Computed values

hexagonal Hf4C2AsS in P-6m2, #187, +1% uniaxial deformation along [0001], cell otherwise fixed / GGA-PBEsol / density of states within about 0.2 eV of the Fermi energy 0.323 states/eV per atom / strain energy Es 1.370 meV per atom / uniaxial tensile stress (negative in compression) 3.199 GPa
orthorhombic Ta3W2Mo3 in Pmmm, #47, +1% (001) biaxial strain / GGA-PBEsol / density of states within about 0.2 eV of the Fermi energy 0.509 states/eV per atom / strain energy Es 4.637 meV per atom / average in-plane stress (tensile positive) 4.788 GPa
cubic Cr3Sn in Pm-3n, #223 / WC / density of states within about 0.2 eV of the Fermi energy 0.937 states/eV per atom
monoclinic IrPd3Ge4 in Pm, #6 / GGA-PBEsol / density of states within about 0.2 eV of the Fermi energy 0.260 states/eV per atom
monoclinic TaNb4 in C2/m, #12, fixed ZrNb4 cell / r2SCAN+rVV10 / density of states within about 0.2 eV of the Fermi energy 1.476 states/eV per atom
orthorhombic Sc6AlGaO2 in Fmmm, #69, uniaxial strain ∥ [010]: -1% / r2SCAN-L / density of states within about 0.2 eV of the Fermi energy 0.552 states/eV per atom
monoclinic Ti5Ir in C2/m, #12 / HSE / density of states within about 0.2 eV of the Fermi energy 0.918 states/eV per atom
monoclinic TaPCl in Cm, #8, +2% biaxial (001) strain at constant perpendicular cell length / vdW-DF-C09 / density of states within about 0.2 eV of the Fermi energy 0.360 states/eV per atom / strain energy Es 9.371 meV per atom / average in-plane stress (tensile positive) 3.855 GPa